Calculations on the S_O–V_Ga center in beta-gallium oxide (Ga site with 4 O neighbours at a mean 1.84 Å and O site with 3 Ga neighbours at a mean 1.91 Å, magnetic moment 1 μ_B at q = -2 and 0 μ_B at q = -3) with r²SCAN (remark: one charge is never the lowest (negative U); the host also self-traps holes; such barriers missed their lab check, and real ones can be far lower) yield a Marcus barrier height for hole trapping at the defect with charge -3 of 0.45 eV.